Simulation summary

DFT (PBEsol) run on Mg₇Ge₇C₂N₁₂ (space group P1̄, triclinic), intermediate pair finished: computed widest band gap in the vicinity of the Fermi level = 1.762 eV, computed HOMO-LUMO gap = 0.000 eV
DFT (PBE) run on ZnGeN2 (space group P3m1), (11-20) surface, 9.6 Å film finished: mean NN distance = 1.877 angstrom, z_max − z_min of the slab's atomic positions = 8.520 angstrom, shortest interatomic distance d_min = 1.769 angstrom
r2SCAN+rVV10 run on IrO₂(100) surface (space group P4₂/mnm, tetragonal), slab thickness = 4.5 Å finished: surface energy γ = 2.53 J m⁻²
DFT-LDA run on AuBr (space group P4₂/ncm, tetragonal) finished: conduction-band effective mass = 0.42 m_e
PET-OMat-S+D3(BJ) (machine-learned potential) run on GaAlN₂(112̄0) surface (space group P3m1, trigonal), slab thickness = 7.9 Å finished: surface energy γ = 2.39 J m⁻²
DFT (PBEsol) run on SnPbSe₂ (space group P4/mmm, tetragonal) finished: maximum zone-centre vibrational frequency of the computational cell = 102.2 cm⁻¹
HSE06@PBE run on YBi2SbS6 (space group Cm), sheet, 1 layer finished: computed energy gap = 1.67 eV
r2SCAN meta-GGA run on BaSrTiNbO6 (space group Pmmm) finished: ρ = 5.931 g/cm^3, mean NN distance = 2.168 angstrom, lattice parameter along the a axis = 4.018 angstrom, b-axis length = 5.666 angstrom, unit cell dimension c = 5.678 angstrom, average distance from Sr to its 12 nearest neighbors = 2.823 angstrom
vdW-DF-C09 run on SiO₂ (space group P1, triclinic), V_O× center (site 1 of 8), 24-atom supercell, Si-rich conditions (remark: doubtful: it includes the strain energy of another functional's geometry) finished: ΔE_f = 1.42 eV
DFT (PBEsol) run on Cd₃F₂Br₄ (space group I4/mmm, tetragonal) (remark: doubtful) finished: hole effective mass (harmonic mean over directions) = 1.360 m_e
r2SCAN meta-GGA run on Al₄PSbAs₂ (space group Pm, monoclinic) finished: mean atomic volume = 23.7 Å3/atom
DFT (PBE) run on NiO (space group R3̄m, rhombohedral), Cd_Ni center, sublattice concentration 1/14 finished: total spin moment per cell = 2 μB, maximum local spin moment = 1.377 μB
DFT (PBE) run on PbSnSSe(112̄0) surface (space group R3m, rhombohedral), slab thickness = 4.3 Å finished: surface energy γ = 0.13 J m⁻²
DFT (PBEsol) run on Ti₄C₃N (space group Pm3̄m, cubic), V_N× center, 32-atom simulation cell, with respect to the elemental phases finished: ΔE_f = 3.13 eV
EAM (force field) run on PdPt₂Ni₁₂ (space group C2/m, monoclinic) finished: mean atomic volume = 11.7 Å3/atom
PBE+D3(BJ) run on Mo₂Se₃Te (space group P3m1, trigonal), Hᵢ× center, supercell of 24 atoms (remark: doubtful) finished: total spin moment per cell = 0.264 μB, maximum local spin moment = 0.066 μB
DFT (PBE) run on Si₂AsP, P_As× center (site 2 of 3) in a sheet, supercell of 36 atoms (remark: doubtful) finished: valence band maximum below the vacuum level = 5.74 eV
HSE06@PBE run on HfZrO₄ (space group P2₁/c, monoclinic) finished: computed E_g^dir = 5.686 eV
PET-OMat-S (machine-learned potential) run on Cd₂Zn₂SeTe₃ (space group Pmm2, orthorhombic), V_Zn× center, 32-atom simulation cell, with respect to the elemental phases finished: ΔE_f = 2.19 eV
DFT (PBEsol) run on InPb₄Te₅(110) surface (space group I4/mmm, tetragonal), slab thickness = 6.4 Å finished: density of electronic states g(E) within roughly 0.2 eV on either side of the Fermi level = 0.217 states/eV per atom
PBEsol+D3(BJ) run on Cd4Hg2SeSTe4 (space group C2) (remark: doubtful: it includes the strain energy of another functional's geometry) finished: energy of mixing ΔE_mix (reference states: Cd₂HgSTe₂ and Cd₂HgSeTe₂, both in space group Imm2) = -0.296 meV per atom
DFT-LDA run on HfTi₂ (space group C2/m, monoclinic) finished: computed energy gap = 0.00 eV
WC run on Hf2TiC3 (space group Immm), (010) surface, 4.5 Å film finished: computed energy gap = 0.00 eV
DFT (PBE) run on ScZnInO₄(112̄0) surface (space group R3m, rhombohedral), slab thickness = 5.2 Å finished: surface energy γ = 1.05 J m⁻²
r2SCAN meta-GGA run on Cd₅S₄Te (space group I4̄m2, tetragonal) finished: mean atomic volume = 27.2 Å3/atom
vdW-DF-cx run on TaWS₂Te₂ (space group Cm, monoclinic), 2D form, 2 layers thick finished: density of electronic states g(E) within roughly 0.2 eV on either side of the Fermi level = 0.702 states/eV per atom
DFT (PBEsol) run on B4 MgO(112̄0) surface, slab thickness = 9.9 Å finished: mean NN distance = 1.939 angstrom, z_max − z_min of the slab's atomic positions = 8.217 angstrom, shortest interatomic distance d_min = 1.903 angstrom
DFT (PBEsol) run on spinel CdIn₂O₄ (space group Fd3̄m, cubic), V_Cd× center, supercell of 28 atoms finished: total spin moment per cell = 1.999 μB, maximum local spin moment = 0.376 μB
BLYP run on rock-salt KCl (space group Fm-3m), Se substituting for Cl, 1 in 16 finished: total spin moment per cell = 0.999 μB, maximum local spin moment = 0.499 μB
r2SCAN meta-GGA run on LaSiGeTaO8 (space group I-4m2) finished: formation energy from the elements = -2.79 eV per atom
DFT (PBE) run on WSiC₂(112̄0) surface (space group R3m, rhombohedral), slab thickness = 7.8 Å finished: computed energy gap = 0.00 eV
BLYP run on FeCoNi(100) surface (space group I4mm, tetragonal), slab thickness = 3.7 Å (remark: doubtful: it includes the strain energy of another functional's geometry) finished: surface energy γ = 1.97 J m⁻²